Computed values

compound & symmetry & case & functional & remark & result \\
\hline
hexagonal cesium rubidium lanthanum oxide (CsRbLa$_{2}$O$_{4}$) & No. 187 & +3% biaxial strain in the (0001) plane, other dimensions held & HSE06 & - & computed E$_{g}$^dir 4.489 eV \\
monoclinic hafnium niobium vanadium nitride (HfNbVN$_{3}$) & No. 8 & - & HSE06 & - & average DOS within approximately ±0.2 eV of the Fermi level 0.475 states/eV per atom \\
Lu4Pd3PtBi4 & P-43m & - & PET-OMat-S (machine-learned potential) & - & polycrystalline P-wave velocity 3.427 km s⁻¹; shear sound speed (polycrystalline) 1.852 km s⁻¹; elastic-constant Debye temperature T$_{D}$ 211.5 K \\
Ti2ZrN3 & I4/mmm & on the lattice of Ti2NbN3 & PBEsol & - & average DOS within approximately ±0.2 eV of the Fermi level 0.356 states/eV per atom \\
trigonal Al$_{2}$As$_{5}$In$_{4}$P & No. 156 & - & PBEsol & - & lowest q = 0 optical phonon frequency ν$_{opt}$ (minus sign if imaginary) 29.46 cm^-1; average κ$_{L}$ at room temperature 13.95 W/(m K); lattice thermal conductivity κ$_{⊥}$ (normal to c) at room temperature 16.17 W/(m K); Tr(κ$_{L}$)/3 at room temperature with zero isotopic mass variance 13.97 W/(m K) \\
Cu2SnS3 & Cc & at 6 GPa & PBEsol & - & first-shell Sn bond distance (max.) 2.470 Å; ΔV/V$_{0}$ -6.314 % \\
tetragonal Cd$_{2}$S$_{4}$Si & No. 121 & - & PBEsol & - & static dielectric constant κ 9.1 \\
trigonal BGaP$_{2}$ & No. 156 & +1.6% biaxial strain in the (10-10) plane & HSE06 & - & computed band gap E$_{g}$ 0.86 eV \\
W5Al & P4/mmm & - & PET-OMat-S (machine-learned potential) & - & elastic stiffness coefficient c$_{44}$ 103.2 GPa; Poisson's ratio (Voigt–Reuss–Hill average) 0.327; polycrystalline P-wave velocity 4.821 km s⁻¹; shear sound speed (polycrystalline) 2.446 km s⁻¹; elastic-constant Debye temperature T$_{D}$ 324.7 K \\
Al3GaN2AsP & Cm & - & N12 & - & volume per atom 14.9 Å3/atom \\
titanite-type CaGe$_{2}$O$_{5}$ & No. 15 & +1% biaxial strain in the (001) plane & r2SCAN & - & first-shell Ca bond distance (max.) 2.499 Å; strain perpendicular to the (001) plane -0.626 % \\
tetragonal Cd-Pd-Au compound CdPdAu$_{6}$ & No. 139 & at 2 GPa & rVV10 & doubtful & average DOS within approximately ±0.2 eV of the Fermi level 0.326 states/eV per atom \\